First-principles data

1. e + VOCl₂ → O + VCl₂+ + 2e (dissociative ionization, gas phase): ωB97M-V//ωB97X-D3(BJ) (remark: not checked against measurements; unsure, as CCSD(T) disagrees) thermochemical threshold energy at 0 K 14.61 eV